First-principles data

Q: What does PBEsol ΔSCF on r2SCAN+rVV10 geometries give for a surface W atom (bonded to 10 W, and to O of the adsorbate; 0.1 Å above the adsorbate-free surface's top heavy atom; one of 2 alike) beside intact adsorbed hexafluoroacetylacetone (enol) on W(110) (clean surface) (coverage 0.88 per nm²) (remark: its lab check passed, but had no case like this)?
A: The W 4f7/2 XPS peak position on a Fermi-referenced binding-energy scale calibrated with one measured line is 31.40 eV and the W 4f7/2 core-level shift with respect to the substrate line is 0.01 eV.

Task: estimate the PBEsol ΔSCF on r2SCAN geometries result for a W atom (bonded to 1 O at 2.27 Å and 10 W at 2.59 to 3.29 Å; in the electrode's outer plane) in a stack of monoclinic HfO2(010) between W(110) electrodes (remark: atoms' shifts narrowly missed their lab check; one small model of the interface).
Answer: Fermi-level-referenced W 4f7/2 binding energy (calibrated with one measured line) 30.85 eV, shift in W 4f binding energy from its average over the electrode's interior tungsten atoms -0.25 eV, W 4f core-level shift in the initial-state approximation, referenced to the mean line inside the electrode -0.14 eV and W 4f BE shift due to final-state effects, relative to the mean BE inside the electrode -0.11 eV

Task: estimate the r2SCAN ΔSCF result for a W atom (bonded to 2 O at 2.13 to 2.17 Å, 1 Cl at 2.44 Å and 7 W at 2.62 to 3.27 Å; bonded to the added Cl; in the electrode's outer plane that the polarization points towards) at Cl on O's site (1.5 Å into the orthorhombic Hf0.5Zr0.5O2 from the electrode's outer plane that the polarization points towards) in a stack of o-phase Hf0.5Zr0.5O2 with W(001) top and bottom electrodes and 6.0 added O per nm² (remark: atoms' shifts narrowly missed their lab check; one small model of the interface; the stack has a lower, rebuilt form; includes a wider rearrangement of the stack).
Answer: Fermi-level-referenced W 4f7/2 binding energy (calibrated with one measured line) 31.36 eV and W 4f core-electron binding energy (CEBE) minus its mean inside the electrode without the defect 0.37 eV

Q: What does r2SCAN ΔSCF on r2SCAN+rVV10 geometries give for a W atom (in Cl3OW; bonded to O and 3 Cl, and to 2 Ir of the surface) of reacted WOCl4 (split into Cl3OW (on Ir) and Cl (on Ir)) on bare Ir(111) (coverage 0.98 per nm²) (remark: its lab check passed, but had no case like this; its calibration, in a metal, may not carry over; other products may be lower; less sure for a transition metal in a compound)?
A: The W 4f7/2 XPS peak position on a Fermi-referenced binding-energy scale calibrated with one measured line is 33.01 eV.